Computed values

- 4H hexagonal NdLuO3, stress-free: r2SCAN+rVV10 (remark: not checked against measurements; the 4H hexagonal cell is probably only metastable; the 4H hexagonal cell is partly reconstructed; the 4H hexagonal cell's phonons weren't tested) energy relative to the perovskite phase 729.5 meV per formula unit
- 4H-structured CdZrO₃, at zero stress: r2SCAN+rVV10 (remark: not checked against measurements; the 4H hexagonal cell's phonons weren't tested) energy relative to the perovskite phase 387.8 meV per formula unit
- defect pyrochlore phase of NaNbO₃, at zero stress: r2SCAN+rVV10 (remark: not checked against measurements; the defect-pyrochlore cell is probably only metastable; the defect-pyrochlore cell's phonons weren't tested) energy relative to the perovskite phase 684.4 meV per formula unit
- PbZrO₃ crystallizing in the ilmenite structure type, at zero stress: DFT (LDA) (remark: not checked against measurements; the ilmenite-type cell's phonons weren't tested) energy relative to the perovskite phase 282.0 meV per formula unit
- CaGeO₃ crystallizing in the ilmenite structure type, at zero stress: DFT (LDA) (remark: not checked against measurements; the ilmenite-type cell's phonons weren't tested) energy relative to the perovskite phase 123.9 meV per formula unit
- 4H hexagonal SrSnO3, stress-free: HSE06 on r2SCAN+rVV10 geometries (remark: not checked against measurements; the 4H hexagonal cell's phonons weren't tested) energy relative to the perovskite phase 435.9 meV per formula unit
- 4H-structured LaYbO₃, at zero stress: r2SCAN+rVV10 (remark: not checked against measurements; the 4H hexagonal cell is probably only metastable; the 4H hexagonal cell's phonons weren't tested) energy relative to the perovskite phase 680.5 meV per formula unit
- 4H-structured PrScO₃, at zero stress: DFT (LDA) (remark: not checked against measurements; the 4H hexagonal cell's phonons weren't tested) energy relative to the perovskite phase 669.8 meV per formula unit
- 4H-structured BaSnO₃, at zero stress: r2SCAN+rVV10 (remark: not checked against measurements; the 4H hexagonal cell's phonons weren't tested) energy relative to the perovskite phase 426.3 meV per formula unit
- 4H-structured BaCeO₃, at zero stress: DFT-PBEsol (remark: not checked against measurements; the 4H hexagonal cell's phonons weren't tested) energy relative to the perovskite phase 570.0 meV per formula unit
- 4H-structured BaTiO₃, at zero stress: DFT-PBEsol (remark: not checked against measurements; the 4H hexagonal cell's phonons weren't tested) energy relative to the perovskite phase 191.4 meV per formula unit
- RbTaO₃ crystallizing in the ilmenite structure type, at zero stress: DFT-PBEsol (remark: not checked against measurements; the ilmenite-type cell's phonons weren't tested) energy relative to the perovskite phase -58.1 meV per formula unit
- 4H-structured CdTiO₃, at zero stress: r2SCAN+rVV10 (remark: not checked against measurements; the 4H hexagonal cell's phonons weren't tested) energy relative to the perovskite phase 315.4 meV per formula unit
- LaScO₃ crystallizing in the ilmenite structure type, at zero stress: DFT (LDA) (remark: not checked against measurements; the ilmenite-type cell's phonons weren't tested) energy relative to the perovskite phase 739.2 meV per formula unit
- 4H-structured PbTiO₃, at zero stress: r2SCAN+rVV10 (remark: not checked against measurements; functionals give different forms of the perovskite cell; functionals give different forms of the 4H hexagonal cell; the 4H hexagonal cell's phonons weren't tested) energy relative to the perovskite phase 328.8 meV per formula unit
- 4H hexagonal YAlO3, stress-free: DFT-PBEsol (remark: not checked against measurements; the 4H hexagonal cell's phonons weren't tested) energy relative to the perovskite phase 534.9 meV per formula unit
- ilmenite-type CaSnO3, stress-free: DFT-PBEsol (remark: not checked against measurements; the ilmenite-type cell's phonons weren't tested) energy relative to the perovskite phase 2.0 meV per formula unit
- NdInO₃ crystallizing in the ilmenite structure type, at zero stress: HSE06 on r2SCAN+rVV10 geometries (remark: not checked against measurements; the ilmenite-type cell's phonons weren't tested) energy relative to the perovskite phase 331.4 meV per formula unit
- 4H hexagonal BiAlO3, stress-free: HSE06 on r2SCAN+rVV10 geometries (remark: not checked against measurements; the 4H hexagonal cell's phonons weren't tested) energy relative to the perovskite phase 47.4 meV per formula unit
- 4H-structured CaTiO₃, at zero stress: r2SCAN+rVV10 (remark: not checked against measurements; the 4H hexagonal cell's phonons weren't tested) energy relative to the perovskite phase 497.8 meV per formula unit
- 4H-structured SrZrO₃, at zero stress: HSE06 on r2SCAN+rVV10 geometries (remark: not checked against measurements; the 4H hexagonal cell's phonons weren't tested) energy relative to the perovskite phase 573.5 meV per formula unit
- KNbO₃ crystallizing in the ilmenite structure type, at zero stress: HSE06 on r2SCAN+rVV10 geometries (remark: not checked against measurements; the ilmenite-type cell's phonons weren't tested) energy relative to the perovskite phase 3.5 meV per formula unit
- 4H hexagonal AgTaO3, stress-free: DFT-PBEsol (remark: not checked against measurements; the 4H hexagonal cell's phonons weren't tested) energy relative to the perovskite phase 341.4 meV per formula unit
- defect pyrochlore phase of CdSnO₃, at zero stress: DFT (LDA) (remark: not checked against measurements; the defect-pyrochlore cell's phonons weren't tested) energy relative to the perovskite phase 1155.7 meV per formula unit